Simulation summary

PET-OMAD-S (machine-learned potential) run on hexagonal Pd2Ge finished: volume = 14.7 Å³/atom
GGA-PBEsol run on ordered ZnSiPSb0.5As0.5 (C2, no. 5) (remark: doubtful) finished: CBM effective mass = 0.22 m0
PET-MAD-S 1.6 (machine-learned potential) run on ordered LiBS0.5TeSe0.5 (C2, no. 5) finished: volume = 19.4 Å³/atom
PET-OMat-S (machine-learned potential) run on Y2Se3 (C2/m, no. 12) finished: volume = 29.1 Å³/atom
rVV10 run on HfWSe2Te2 (P-6m2, no. 187) finished: bulk modulus = 36 GPa
PBEsol+DMFT run on Ti2CuB2 (Cmmm, no. 65) finished: maximum PM-phase persistent d-shell moment = 0.096 μ_B, largest instantaneous d-electron local moment = 1.591 μ_B, mass enhancement m*/m = 1.108
PET-OMAD-S (machine-learned potential) run on PtCu3 (I4/mmm, no. 139) finished: θD^el = 291.8 K
OFR2 run on Bi2O2S (Pnnm, no. 58) finished: volume = 17.6 Å³/atom